trigonal TiMo5 (P-3m1, no. 164) by r2SCAN => mass density 9.371 g/cc, mean nearest-neighbour (NN) spacing 2.710 Å, unit-cell edge length a 4.456 Å, c 5.436 Å, average nearest-neighbor distance at the 8-coordinate Ti site 2.728 Å
trigonal CoAuAgSn2 (P3m1, no. 156), magnetic ordering: ferromagnetic by SOGGA => formation enthalpy -0.01 eV per atom
monoclinic Ag3Ga2 (C2/m, no. 12) by HSE06 => formation enthalpy 0.07 eV per atom
tetragonal YInCu2O2Se2 (P4mm, no. 99) by LAK (remark: doubtful: it includes the strain energy of another functional's geometry) => formation enthalpy -1.49 eV per atom
Mg6S2Se3Te (Pm) by r2SCAN => conduction-band effective mass 0.26 m_0
BaLa2Ir (R-3m) by PET-OMat-S (machine-learned potential) => G_Hill 8.93 GPa, VRH-averaged elastic modulus E 23.11 GPa, elastic stiffness constant C11 47.76 GPa, elastic stiffness constant C12 15.05 GPa, elastic stiffness constant C13 8.74 GPa, elastic stiffness constant C33 21.88 GPa
In2GaP3 (Immm) by r²SCAN-L (remark: doubtful: it includes the strain energy of another functional's geometry) => formation enthalpy -0.04 eV per atom
trigonal TiCo2Si6 (P-3m1, no. 164), (11-20) biaxial strain, ε = -1% by PET-OMat-S (machine-learned potential) => energy relative to the unstrained structure 1.940 meV atom⁻¹, average in-plane normal stress (+ tensile, − compressive) -2.167 GPa
tetragonal YPd5Se (P4/mmm, no. 123), lattice fixed to that of YPd5Te by PBEsol => spectral reflectance at 589 nm 53.80 %, 589 nm refractive index 3.090, imaginary refractive index (589 nm) 3.166, 193 nm refractive index 1.430, imaginary refractive index (193 nm) 1.845
rhombohedral IrAuF6 (R-3, no. 148) by SevenNet-0 (machine-learned potential) (remark: doubtful: it relaxed to a cell whose proportions differ from the given one's by over 8%) => cell volume per atom 15.5 Å³ per atom
MoBiF6 (R-3) by r2SCAN => net magnetic moment μ 0.38 μB per atom
trigonal TaSn3Se8 (P-3m1, no. 164), lattice fixed to that of TaSn3S8 by r²SCAN+D3(BJ) => mean nearest-neighbour (NN) spacing 2.627 Å, average nearest-neighbor distance at the 3-coordinate Se site 2.628 Å